| crystal | space group | system | theory | remark | result |
|---|---|---|---|---|---|
| rhombohedral TiSc2PbO6 | R32 | P = 6 GPa | HSE06 | - | calculated minimum direct band gap 2.875 eV |
| trigonal ZnBeS2 | P3m1 | (0001) in-plane biaxial strain of +3% | MACE-MPA-0 (machine-learned potential) | - | volume 18.2 Å3/atom |
| rhombohedral ScSb3Se2Te4 | R3m | - | PET-OMat-S+D3(BJ) (machine-learned potential) | - | arithmetic mean of the Voigt and Reuss shear moduli 19.70 GPa; aggregate Young's modulus Y (VRH) 49.63 GPa; Hill-averaged Poisson ratio 0.259 |
| AlB2-type ZrB2 | - | uniaxially strained by +3.6% along [11-20], zero transverse strain | r2SCAN | - | density of states within about 0.2 eV of the Fermi energy 0.104 states/eV per atom; strain energy 22.13 meV per atom; uniaxial stress σ (positive in tension) 18.53 GPa |
| tetragonal Sn2SrMg2S5 | I4/mmm | - | SevenNet-0 (machine-learned potential) | without LO-TO splitting | ω_max(Γ) 337 cm⁻¹ |
| rhombohedral IrRuSi4 | R-3m | same cell size and shape as RuCoSi4 | PBEsol | - | density of states within about 0.2 eV of the Fermi energy 0.396 states/eV per atom |
| SnSi7C8 | P3m1 | - | PBEsol | - | C13 60.30 GPa; C33 513.3 GPa; C44 131.8 GPa; Hill-averaged Poisson ratio 0.189; empirically estimated Vickers hardness 24.52 GPa; polycrystalline longitudinal elastic wave velocity v_l 10.44 km s⁻¹ |
| rhombohedral GaIn2ScO6 | R3 | (0001) in-plane biaxial strain of -2% | PBE | - | calculated band-gap energy 2.32 eV |